Computed values

α-cristobalite SiO2(101) with 4.9 single silanols per nm², reaction O-H* + SiMe3(OMe) → O-SiMe3* + MeOH (first ligand exchange), 1.63 nm² cell; r2SCAN+rVV10; zero-point correction to the activation barrier (from the adsorbed state): -0.03 eV; zero-point correction to the transition-state energy (relative to the separated reactants): -0.02 eV; zero-point correction to the adsorption energy before reaction: 0.01 eV; zero-point correction to the reaction energy (from the separated reactants to the separated products): 0.01 eV
bare Si(100), with buckled dimers (p(2×2)), reaction SiCl4 → SiCl3* + Cl* (dissociative adsorption), 1.18 nm² cell; r2SCAN+rVV10; zero-point correction to the activation barrier (from the adsorbed state): -0.02 eV; zero-point correction to the transition-state energy (relative to the separated reactants): -0.01 eV; zero-point correction to the adsorption energy before reaction: 0.01 eV; zero-point correction to the reaction energy (from the separated reactants to the product): 0.03 eV